{"formula": "RhPt4", "sg": "R-3m", "xc": "DFT-r2SCAN", "volume per atom [Å³/atom]": 15.1}
{"formula": "NbRh5Zn4", "sg": "No. 123", "xc": "DFT-r2SCAN", "Nb 4d contribution to N(EF) in states per eV per Nb atom": 1.40, "Rh 4d contribution to N(EF) in states per eV per Rh atom": 0.62, "Zn 3d contribution to N(EF) in states per eV per Zn atom": 0.016}
{"formula": "La2YAl2", "sg": "No. 127", "xc": "DFT-r2SCAN", "mean atoms-in-molecules (AIM) basin volume for La [Å³]": 28.1, "mean atoms-in-molecules (AIM) basin volume for Y [Å³]": 27.1, "mean atoms-in-molecules (AIM) basin volume for Al [Å³]": 34.4}
{"formula": "Nb2Ru5Si", "sg": "No. 55", "xc": "DFT-r2SCAN", "intraband plasma frequency [eV]": 3.50, "RMS Fermi velocity [×10⁵ m/s]": 3.58, "ρλ [×10⁻¹⁶ Ω m²]": 15.2, "lowest plasma frequency ωp [eV]": 2.80, "Drude plasma energy (maximum over directions) [eV]": 3.85, "ρ0λ along the best axis [×10⁻¹⁶ Ω m²]": 11.6}
{"formula": "AlAsTe", "sg": "No. 198", "xc": "DFT-r2SCAN", "rigidity modulus [GPa]": 42.2, "E-modulus [GPa]": 105, "Poisson coefficient": 0.24, "D_calc [g/cc]": 5.52, "bulk modulus of elasticity [GPa]": 67.7, "universal anisotropy index A^U": 0.63}
{"formula": "MgPd4Te", "sg": "No. 38", "xc": "DFT-r2SCAN", "reflectivity at 450 nm [%]": 55, "reflectivity at 550 nm [%]": 57, "reflectivity at 633 nm [%]": 58, "reflectivity at 650 nm [%]": 58}
{"formula": "Sc2Rh4ZnAl", "sg": "No. 123", "xc": "DFT-r2SCAN", "absorptive part ε2 of the interband dielectric function averaged from 800 to 2500 nm": 35}
{"formula": "FeNi5Pd2", "sg": "No. 139", "xc": "DFT-r2SCAN", "remark": "metallic, and in good metals electrons carry most of the heat", "B/G": 2.31, "longitudinal sound velocity vL [km/s]": 5.71, "sound velocity vT (shear mode) [km/s]": 2.99, "mean sound velocity vm [km/s]": 3.35, "Debye temperature θD [K]": 437, "minimum lattice thermal conductivity κ_min [W/m-K]": 1.3}
{"formula": "Li2NpBr6", "sg": "No. 163", "xc": "r2SCAN+rVV10", "convex hull distance ΔE_hull [meV/atom]": 0.0, "cohesive energy [eV atom⁻¹]": 3.59, "D_calc [g/cc]": 4.79, "formation energy E_f calculated with spin–orbit coupling (SOC) [eV atom⁻¹]": -1.691}
{"formula": "CuNb(PO4)2", "sg": "No. 11", "xc": "DFT-r2SCAN", "number of 2p electrons per oxygen atom in filled states": 4.9, "mean energy of the filled oxygen 2p states measured from the valence band edge [eV]": -6.13}
{"formula": "Ru3PdAl4", "sg": "No. 47", "case": "recoil-free γ-ray resonance absorption by ruthenium-99", "xc": "DFT-r2SCAN", "⟨δ⟩ relative to Ru metal [mm/s]": -0.44}
{"formula": "TiSeS", "sg": "No. 160", "xc": "r2SCAN+rVV10", "E_f [eV atom⁻¹]": -1.40}
{"formula": "YScZn2Sn2", "sg": "P63/mmc", "xc": "DFT-r2SCAN", "Y 4d contribution to N(EF) in states per eV per Y atom": 0.26, "Sc 3d contribution to N(EF) in states per eV per Sc atom": 0.47, "Zn 3d contribution to N(EF) in states per eV per Zn atom": 0.005, "Sn 5s contribution to N(EF) in states per eV per Sn atom": 0.007, "Sn 5p contribution to N(EF) in states per eV per Sn atom": 0.074}
{"formula": "Cs3NpPu3Te8", "sg": "No. 166", "xc": "r2SCAN+rVV10", "energy separation between the spin-up and spin-down valence band maxima [eV]": 0.50, "width of the fully spin-polarized energy window above the CBM [eV]": 1.26}
{"formula": "Ti8CoAu3", "sg": "No. 123", "xc": "DFT-r2SCAN", "max. atomic-sphere spin moment ms [Bohr magnetons]": 1.24}
{"formula": "C4H12Cu3Mo2N2O10", "sg": "No. 2", "xc": "r2SCAN+U+rVV10", "first-neighbor distance r(H–O) [Å]": 0.98, "first-neighbor distance r(N–H) [Å]": 1.03, "first-neighbor distance r(H–C) [Å]": 1.09, "first-neighbor distance r(Mo–O) [Å]": 1.72, "first-neighbor distance r(Cu–O) [Å]": 1.90}